{"compound": "SrY4Si3O13", "space_group": "P63", "method": "DFT-r2SCAN", "hole effective mass along c [m0]": 1.4}
{"compound": "Ti3W2O12", "space_group": "Pbcn", "method": "DFT-r2SCAN", "hole effective mass along c [m0]": 3.2, "hole effective mass along the b axis [m0]": 3.3, "mh* (∥ a) [m0]": 8.0}